Simulation summary

We ran HSE06 on rubidium lanthanum oxide (RbLaO2) in R-3m and found that its theoretical least direct gap is 4.85 eV, its density is 5.39 g/cm³ and its energy above competing phases is -96 meV/atom.